Formula & Space group & Functional & Onset of direct absorption at 1 per μm [eV] & Theoretical onset above band gap [eV] & Onset of direct absorption at 10 per μm [eV] & Direct absorption at 589 nm [per μm] & Efficiency of an ideal solar cell 0.5 μm thick by direct absorption [%] \\
\hline
orthorhombic Li3IBr2 & Imm2, #44 & r²SCAN+rVV10 shifted to the HSE06 gap & 5.62 & 0.31 & 6.33 & 0.00 & 0.0 \\